First-principles data

Zr2HfS6 (space group C2/m) | r2SCAN+rVV10 | B/G 1.45 | longitudinal speed of sound 4.02 km/s | v_t 2.41 km/s | Debye velocity 2.67 km/s | Debye temperature T_D 280 K | minimum lattice thermal conductivity 0.61 W m-1 K-1
Pt8Rh2Cr (space group C2/m) | r²SCAN (remark: metallic, and in good metals electrons carry most of the heat) | B/G 2.55 | longitudinal speed of sound 4.50 km/s | v_t 2.29 km/s | Debye velocity 2.56 km/s | Debye temperature T_D 310 K | minimum lattice thermal conductivity 0.83 W m-1 K-1
ordered Hf1.5Ti1.5Al (space group Pmmm) | r²SCAN (remark: metallic, and in good metals electrons carry most of the heat) | B/G 1.64 | longitudinal speed of sound 4.78 km/s | v_t 2.77 km/s | Debye velocity 3.08 km/s | Debye temperature T_D 347 K | minimum lattice thermal conductivity 0.82 W m-1 K-1
AlCuEr (space group P-62m) | r²SCAN (remark: metallic, and in good metals electrons carry most of the heat) | B/G 1.99 | longitudinal speed of sound 4.48 km/s | v_t 2.46 km/s | Debye velocity 2.74 km/s | Debye temperature T_D 309 K | minimum lattice thermal conductivity 0.75 W m-1 K-1
C20H16N4O16Yb2 (space group P-1) | r2SCAN+rVV10 | B/G 2.02 | longitudinal speed of sound 4.45 km/s | v_t 2.43 km/s | Debye velocity 2.71 km/s | Debye temperature T_D 379 K | minimum lattice thermal conductivity 1.1 W m-1 K-1
InAgS2 (space group R3m) | r²SCAN | B/G 3.91 | longitudinal speed of sound 4.14 km/s | v_t 1.81 km/s | Debye velocity 2.04 km/s | Debye temperature T_D 217 K | minimum lattice thermal conductivity 0.55 W m-1 K-1 [experimental value: InAgS2 (chalcopyrite, I-42d): Debye temperature 201 K]
TaNbNiP (space group P21/m) | r²SCAN (remark: metallic, and in good metals electrons carry most of the heat) | B/G 1.90 | longitudinal speed of sound 6.19 km/s | v_t 3.44 km/s | Debye velocity 3.83 km/s | Debye temperature T_D 470 K | minimum lattice thermal conductivity 1.2 W m-1 K-1
luzonite Ga0.75Al0.25As (space group P-43m) | r²SCAN | B/G 1.56 | longitudinal speed of sound 5.27 km/s | v_t 3.10 km/s | Debye velocity 3.43 km/s | Debye temperature T_D 361 K | minimum lattice thermal conductivity 0.79 W m-1 K-1
AlZn4Au3Ca2 (space group P-4m2) | r²SCAN (remark: metallic, and in good metals electrons carry most of the heat) | B/G 4.27 | longitudinal speed of sound 3.52 km/s | v_t 1.49 km/s | Debye velocity 1.68 km/s | Debye temperature T_D 186 K | minimum lattice thermal conductivity 0.50 W m-1 K-1
Te2SO7 (space group Pmn21) | r2SCAN+rVV10 | B/G 1.82 | longitudinal speed of sound 4.01 km/s | v_t 2.26 km/s | Debye velocity 2.51 km/s | Debye temperature T_D 312 K | minimum lattice thermal conductivity 0.83 W m-1 K-1
Sr4SiAs4 (space group P42/nmc) | r2SCAN+rVV10 | B/G 1.61 | longitudinal speed of sound 4.47 km/s | v_t 2.61 km/s | Debye velocity 2.89 km/s | Debye temperature T_D 282 K | minimum lattice thermal conductivity 0.58 W m-1 K-1
ordered Zr0.5Ti0.5Sb0.5P0.5 (space group P-3m1) | r²SCAN (remark: metallic, and in good metals electrons carry most of the heat) | B/G 1.69 | longitudinal speed of sound 5.91 km/s | v_t 3.40 km/s | Debye velocity 3.77 km/s | Debye temperature T_D 416 K | minimum lattice thermal conductivity 0.97 W m-1 K-1
ZnN4H8Cl2 (space group C2/m) | r2SCAN+rVV10 | B/G 1.92 | longitudinal speed of sound 4.80 km/s | v_t 2.66 km/s | Debye velocity 2.96 km/s | Debye temperature T_D 421 K | minimum lattice thermal conductivity 1.3 W m-1 K-1
Au4Sc2YSi4 (space group Immm) | r²SCAN (remark: metallic, and in good metals electrons carry most of the heat) | B/G 2.12 | longitudinal speed of sound 4.78 km/s | v_t 2.57 km/s | Debye velocity 2.87 km/s | Debye temperature T_D 327 K | minimum lattice thermal conductivity 0.81 W m-1 K-1
ZnNi5Sc6 (space group Cmmm) | r²SCAN (remark: metallic, and in good metals electrons carry most of the heat) | B/G 2.34 | longitudinal speed of sound 5.64 km/s | v_t 2.94 km/s | Debye velocity 3.29 km/s | Debye temperature T_D 389 K | minimum lattice thermal conductivity 1.0 W m-1 K-1
MoScB3 (space group Cmcm) | r²SCAN (remark: metallic, and in good metals electrons carry most of the heat) | B/G 1.12 | longitudinal speed of sound 9.73 km/s | v_t 6.22 km/s | Debye velocity 6.83 km/s | Debye temperature T_D 946 K | minimum lattice thermal conductivity 2.7 W m-1 K-1